Simulation summary

Compound  Space group  System  Functional  Remark  Result  experimental value
Pb7Ge4Si  P3m1  -  r²SCAN+SOC  -  volume 33 Å³ per atom  -
CaGaGeRh₃  P6̄m2  -  PBEsol  doubtful  density of states within about 0.2 eV of the Fermi level 0.575 states/eV per atom  -
CsPo₄Rb₂Ta  I4̄2m  -  optB88-vdW  -  energy of formation -0.6 eV per atom  -
In₂O₅SeSr₃  P4/mmm  at the lattice parameters of Ba₃In₂O₅Se  HSE12s  -  calculated band gap 1.1 eV  -
Li2SiSe3  Imm2  -  PBEsol  doubtful  static permittivity 8  -
2H-SiC  P63mc  +3% shear strain between [1-100] and [11-20]  DD-r²SCANH  -  calculated band gap 3.4 eV  unstrained SiC (2H, P63mc): band gap 3.3 eV (298 K, indirect, approximate)
CdHgSeTe  Pm  -1.6% uniaxial strain parallel to [001]  sX-LDA  -  calculated band gap 0.3 eV  -
Ta3NbN4O4  Cm  -  AM05  doubtful  mean electron mass 0.92 electron masses  -
BaPdZn2Sn  Imm2  at 2 GPa  r2SCAN  -  lowest optical phonon at the zone centre (negative if imaginary) -40.15 cm⁻¹  -
MoPt  P6̄m2  at the lattice parameters of MoRu  r2SCAN  -  lowest optical phonon at the zone centre (negative if imaginary) 160.4 cm⁻¹; resistivity from phonons at 300 K (in the basal plane) 8.414 μΩ cm; resistivity from phonons at 300 K (along c) 11.19 μΩ cm; electron-phonon coupling constant λ 0.584; electrons' mean free path at 300 K 8.444 nm  -
As₃Cs₂K₂Mg₄Sb  I4mm  -  ωB97X  -  volume 31 Å³ per atom  -
Fe₂OsRuSi₄Sr₂  C222  -  r²SCAN+rVV10  not the ground state  density of states within about 0.2 eV of the Fermi level 0.399 states/eV per atom; spin polarisation near the Fermi level -25.24 %; largest spin moment on one atom 2.345 μB  -
wurtzite MgSe  P63mc  +1.2% biaxial strain in the (10-10) plane  WC  -  energy relative to the unstrained cell 1.431 meV/atom; mean in-plane stress, positive in tension 0.738 GPa  -
AgAu₄HgSc₂Si₄  Imm2  -  r2SCAN  -  volume 18 Å³ per atom  -
Ge₄LuTa  Amm2  -  PET-OMAD-S (machine-learned potential)  -  lowest optical phonon at the zone centre (negative if imaginary) 75.63 cm⁻¹  -
Al4AsSb3  Pmm2  on the lattice of Ga4AsSb3  r2SCAN  -  mean distance to the nearest neighbour 2.560 Å; mean distance from the Al site to its 4 nearest neighbours 2.607 Å  -
silicon-III  -  +3% [001] uniaxial strain, lateral dimensions fixed  PBEsol  doubtful: differences from other cells or methods may come from unequal k-meshes, smearings or other settings  lowest optical phonon at the zone centre (negative if imaginary) 151.9 cm⁻¹  -
thallium arsenic selenide  R3m  under 0.5 GPa  GLLB-SC  -  calculated band gap 1.7 eV  Tl3AsSe3 (R3m) at ambient pressure: band gap 1.3 eV
NbPt₃  P6₃/mmc  at the lattice parameters of NbIr₃  PBEsol  -  density of states within about 0.2 eV of the Fermi level 0.656 states/eV per atom  -
SSeSi  Ima2  -  r²SCAN+D3(BJ)  -  calculated smallest direct gap 2.853 eV  -
In5N2PAs2  R3m  +0.8% biaxial strain in the (0001) plane  r2SCAN  -  lowest optical phonon at the zone centre (negative if imaginary) 33.61 cm⁻¹  -
Br₅ClCs₂Li₄  I4̄2m  -  PET-OMat-S+D3(BJ) (machine-learned potential)  -  lowest optical phonon at the zone centre (negative if imaginary) 49.66 cm⁻¹  -
Mg2Si2Bi3Sb  C2  -  PBEsol  -  mean distance from the Mg site to its 4 nearest neighbours 2.867 Å  -
Au₂PdZn₂  R3̄m  under 6 GPa  PBEsol  -  volume 15 Å³ per atom  -